DFT results

We ran r2SCAN on Ac₂AlRhO₆ (Fm3̄m, cubic) and found that its Bader volume averaged over Al sites is 3.1 Å^3, its Bader volume averaged over Rh sites is 10.9 Å^3, its Bader volume averaged over Ac sites is 19.4 Å^3 and its Bader volume averaged over O sites is 11.4 Å^3.
We ran r2SCAN on L12 Ni₃Pd (Pm3̄m, cubic) and found that its Bader volume averaged over Ni sites is 10.8 Å^3 and its Bader volume averaged over Pd sites is 14.7 Å^3.
When Cs₂PbSnI₆ (P4/mmm, tetragonal) is calculated with r2SCAN+rVV10, the Bader volume averaged over Cs sites is 47.0 Å^3, the Bader volume averaged over Pb sites is 24.9 Å^3, the Bader volume averaged over Sn sites is 23.7 Å^3 and the Bader volume averaged over I sites is 55.1 Å^3.
When Li₄CePu₃S₈ (R3̄m, rhombohedral) is calculated with r2SCAN, the Bader volume averaged over Li sites is 4.1 Å^3, the Bader volume averaged over Ce sites is 19.6 Å^3, the Bader volume averaged over Pu sites is 20.2 Å^3 and the Bader volume averaged over S sites is 31.5 Å^3.